DFT results

At the PBEsol level, ordered AlP₀.₅As₀.₅ (P3m1, no. 156) (ε_biax = -1.5% in the (11-20) plane) shows a static relative permittivity of 11.